DFT results

- La2AgGa3 (#8): r2SCAN λe-ph 0.308, electron mean free path at 300 K 7.574 nm
- Cs2RbIr3S6 (Cm): HSE06 max. Γ phonon freq. (computed cell) 373.0 cm^-1, mixing enthalpy with respect to R3m CsIrS2 and R3m RbIrS2 3.061 meV/atom
- Ga3AlPAs3 (Amm2), -0.75% biaxial strain in the (001) plane: PET-OMAD-S+D3(BJ) (machine-learned potential) (remark: without LO-TO splitting) highest-frequency Γ mode without LO–TO splitting 384 cm^-1
- CdZn2STe2 (#44): r2SCAN length of lattice vector a 4.234 angstrom, lattice parameter b 4.293 angstrom, unit cell dimension c 18.07 angstrom, mass density 5.363 g/cm3, average nearest-neighbor distance 2.552 angstrom, mean interatomic distance between sulfur and its 4 nearest neighbouring atoms 2.499 angstrom
- Cd4MgS4Se (#160): r2SCAN electron effective mass 0.17 m_e
- CaPd2P4 (#139): PBEsol minimum optical phonon frequency ω_min at the Γ point (imaginary modes negative) 63.47 cm^-1
- Ag2InGaSe4 (#121): r2SCAN (remark: doubtful) lattice contribution to the c-axis thermal conductivity at 300 K 0.817 W/m·K
- TiO2-II (Pbcn), -1.2% uniaxial strain along [010]: GFN1-xTB (tight binding) E(ε) − E(0) 0.760 meV/atom, σ_uniaxial (tensile > 0) -2.204 GPa
- TiIr5P (#123), with the lattice vectors of TiPt5P: LDA N(E) within ~0.2 eV of EF 0.596 states/eV per atom
- Zn3HfTi2N6 (#12): LAK (remark: doubtful) hole effective mass mh* harmonically averaged over directions 0.385 m_e
- NaAuSrSe2 (P2/c): r2SCAN minimum optical phonon frequency ω_min at the Γ point (imaginary modes negative) 43.13 cm^-1, mean clamped-ion dielectric constant 5.130, direction-averaged n(0) 2.265
- CaHN (#107): PBEsol minimum optical phonon frequency ω_min at the Γ point (imaginary modes negative) 243.0 cm^-1, mean clamped-ion dielectric constant 4.683, direction-averaged n(0) 2.164
- Ir5Al3 (Cmmm): PET-OMat-S (machine-learned potential) formation energy -0.6 eV per atom
- CdHg2Se3 (#156): HSE06 calculated band gap Eg 0.3 eV
- SrPdPt2O6 (Cmmm), +3% biaxial strain in the (100) plane: PBEsol minimum optical phonon frequency ω_min at the Γ point (imaginary modes negative) 104.8 cm^-1
- MgIn2S4 (#121): r2SCAN electron effective mass 0.23 m_e